Calculated properties

With ωB97M-V/SMD//B3LYP-D4, we obtain for the aqueous cleavage of the Si-Ge bond of SiH-Ge at a corner of a ten-atom cage cut from silicon and capped with H, as on a (111) face, with Si elsewhere (a cluster model of SiGe) by HF2⁻ (1 M etchant, 3 more waters treated explicitly, associative channel) (remark: this method missed its lab check) a ΔEel(separated reactants → reactant complex) of -25.2 kJ mol⁻¹, an Eel(TS1, Si-F formation) − Eel(separated reactants) of 0.3 kJ mol⁻¹, an electronic energy of INT1 (adduct) relative to the isolated reactants of -5.6 kJ mol⁻¹, an electronic energy of the bond-cleaved second intermediate (new substituent at the center) measured from the reactants at infinite separation of 17.7 kJ mol⁻¹, a ΔE(TS3, H transfer) relative to isolated reactants of 29.7 kJ mol⁻¹ and an electronic energy of the product complex relative to the isolated reactants of -84.4 kJ mol⁻¹.

With ωB97M-V/SMD//B3LYP-D4, we obtain for the aqueous cleavage of the Ga-O bond of Ga(OH)2(H2O)-OSn(OH)3 (a cluster model of an oxide of In, Ga, Zn or Sn, such as IGZO or ITO) by acid hydrolysis with H3O⁺ (microsolvated by 3 additional H2O, c(etchant) = 1 mol/L, bond hydrolysis) (remark: this method missed its lab check; a structure keeps a stray imaginary mode; includes the metal's uptake of water; the metal may hold too few waters; forms with a further bridge, which can be much lower, were left out) a ΔEel(separated reactants → reactant complex) of -164.4 kJ mol⁻¹.

With ωB97M-V/SMD//B3LYP-D4, we obtain for the aqueous cleavage of the Si-N bond of Si(OPO(OH)2)(OH)2-NHSiH3 (a cluster model of nitride in phosphoric acid) by H2F3⁻ (3 further explicit waters, etchant at 1 mol/L, associative path) (remark: this method missed its lab check) a ΔEel(separated reactants → reactant complex) of -82.4 kJ mol⁻¹, an electronic energy of the first transition structure (Si–F formation accompanied by H transfer) measured from the reactants at infinite separation of -66.0 kJ mol⁻¹, an electronic energy of the adduct intermediate relative to the separated reactants of -138.8 kJ mol⁻¹, a ΔE(TS2, Si–N cleavage) relative to separated reactants of -107.9 kJ mol⁻¹ and an electronic energy of the product complex relative to the isolated reactants of -163.0 kJ mol⁻¹.

With ωB97M-V/SMD//B3LYP-D4, we obtain for HF2⁻ attack cleaving the Si–O bond of Si(CH3)2–O in the cyclic cluster Si(CH3)2O(SiH2O)3 modelling a low-k organosilicate, in aqueous solution (1 M etchant, 3 more waters treated explicitly, associative channel) (remark: this method missed its lab check) a ΔEel(separated reactants → reactant complex) of -31.3 kJ mol⁻¹, an Eel(TS1, Si-F formation) − Eel(separated reactants) of 4.2 kJ mol⁻¹, an electronic energy of the adduct intermediate relative to the separated reactants of -0.5 kJ mol⁻¹, an electronic energy of TS2 (Si-O bond cleavage and H transfer) relative to the separated reactants of -0.5 kJ mol⁻¹ and an electronic energy of the product complex relative to the isolated reactants of -38.2 kJ mol⁻¹.